[r2SCAN+rVV10] antipolar orthorhombic (Pbca) Hf0.5Zr0.5O2 with Ce on 6.25% of the cation sites, clamped to the polar phase's (001) plane at +2% biaxial strain, in its own lowest orientation, one quasi-random Hf15Zr15Ce2O64 cell (remark: not checked against measurements): shortest edge of the pseudocubic cell = 4.961 Å, middle edge of the pseudocubic cell = 5.168 Å, longest edge of the pseudocubic cell = 5.376 Å
[r²SCAN] monoclinic P21/c HfO₂ co-doped with La (12.5%) and Ta (12.5%) on the cation sublattice, cell and ions relaxed to zero stress, single Hf₂₄La₄Ta₄O₆₄ SQS cell (remark: not checked against measurements): shortest edge of the pseudocubic cell = 5.174 Å, middle edge of the pseudocubic cell = 5.256 Å, longest edge of the pseudocubic cell = 5.339 Å
[r²SCAN] tetragonal (P42/nmc) Hf0.5Zr0.5O2 with Y on 12.5% of the cation sites, Ti on 6.25% of the cation sites and compensating vacancies on 3.12% of the O sites, stress-free, one quasi-random Hf13Zr13Y4Ti2O62 cell (remark: not checked against measurements; the tetragonal cell is distorted, and is tetragonal only on average): shortest edge of the pseudocubic cell = 5.108 Å, middle edge of the pseudocubic cell = 5.123 Å, longest edge of the pseudocubic cell = 5.200 Å
[r2SCAN+rVV10] antipolar orthorhombic (Pbca) HfO2 with Ca on 3.12% of the cation sites and compensating vacancies on 1.56% of the O sites, clamped to the polar phase's (111) plane at -2% biaxial strain, in its own lowest orientation, one quasi-random Hf31CaO63 cell (remark: not checked against measurements): shortest edge of the pseudocubic cell = 4.967 Å, middle edge of the pseudocubic cell = 5.035 Å, longest edge of the pseudocubic cell = 5.190 Å
[r2SCAN+rVV10] antipolar orthorhombic (Pbca) ZrO₂ doped with 3.12 cat.% Ca, charge-compensated by oxygen vacancies on 1.56% of the O sites, εxx = εyy = 0% referred to the polar phase's (001) plane, this phase's own lowest-energy orientation, one SQS realization, Zr₃₁CaO₆₃ (remark: not checked against measurements): shortest edge of the pseudocubic cell = 5.065 Å, middle edge of the pseudocubic cell = 5.092 Å, longest edge of the pseudocubic cell = 5.273 Å
[HSE] monoclinic P21/c HfO₂ co-doped with Lu (3.12%) and Nb (3.12%) on the cation sublattice, cell and ions relaxed to zero stress, single Hf₃₀LuNbO₆₄ SQS cell (remark: not checked against measurements): shortest edge of the pseudocubic cell = 5.129 Å, middle edge of the pseudocubic cell = 5.175 Å, longest edge of the pseudocubic cell = 5.305 Å
[HSE] aluminum- and fluorine-doped tetragonal ZrO₂ (space group P42/nmc) with Al on 6.25% of the cation sites and F on 3.12% of the anion sites, cell and ions relaxed to zero stress, single Zr₃₀Al₂O₆₂F₂ SQS cell (remark: not checked against measurements): shortest edge of the pseudocubic cell = 5.062 Å, middle edge of the pseudocubic cell = 5.068 Å, longest edge of the pseudocubic cell = 5.213 Å
[r²SCAN] (Al, Ta):Hf₀.₅Zr₀.₅O₂, antipolar orthorhombic Pbca, Al/(all cations) = 3.12%, Ta/(all cations) = 3.12%, cell and ions relaxed to zero stress, single Hf₁₅Zr₁₅AlTaO₆₄ SQS cell (remark: not checked against measurements): shortest edge of the pseudocubic cell = 5.013 Å, middle edge of the pseudocubic cell = 5.067 Å, longest edge of the pseudocubic cell = 5.229 Å